Calculated properties

We ran transition-state theory on rev-vdW-DF2//r2SCAN+rVV10 on the reaction Hf(NMe2)4 → C8H23HfN4* + H* (by C-H scission; Hf(NMe2)4 = tetrakis(dimethylamido)hafnium) at a full inhibitor layer of trimethoxy(propyl)silane (bound by Si(nPr)(OMe)3 → SiC5H13O2* + CH2O* + ½ H2; 2.0 per nm²), less one molecule per cell, on clean molybdenum (110) surface (cell footprint 1.54 nm², gas pressure set to 10 Pa) (remark: not checked against measurements; with estimated vibrations) and found that its Arrhenius activation energy E$_{a}$ with the adsorbed state as initial state, T = 250 °C is 0.28 eV, its common logarithm of the forward reaction rate coefficient (per second, from the adsorbed state) at 250 °C is 10.4, its decadic logarithm of the reverse reaction rate constant, k in s⁻¹, at 250 °C is 2.9 and its decadic logarithm of the reaction probability per incident molecule at 250 °C is -6.1.
We ran B2GP-PLYP-D3(BJ)//ωB97X-D3(BJ) on the process SiHClBrI(g) + e⁻ → SiHClBr(g) + I⁺(g) + 2e⁻ (remark: not checked against measurements) and found that its thermodynamic energy threshold E$_{thr}$ at 0 K is 13.35 eV.
We ran rev-vdW-DF2 on the reaction CH3NH* → CH3* + NH* on Si/Ti-terminated C54-TiSi2(131) (axes a < b < c) (remark: not checked against measurements) and found that its reaction energy at infinite separation of the adsorbed species is -0.89 eV.
When a Cl atom (in Cl3Hf; bonded to Hf) of reacted HfCl4 (split into Cl3Hf (on F, O and Zn) and Cl (on Zn)) on fluorinated wurtzite ZnO(10-10), with 11.9 F per nm² (0.75 nm⁻² coverage) is calculated with r2SCAN ΔSCF on r2SCAN+rVV10 geometries (remark: its lab check passed, but had no case like this; the surface is metastable, as it has a lower form; other products may be lower), the Cl 2p3/2 binding energy (referenced to the vacuum level of the adsorbate-free surface, calibrated to one measured line) is 205.11 eV.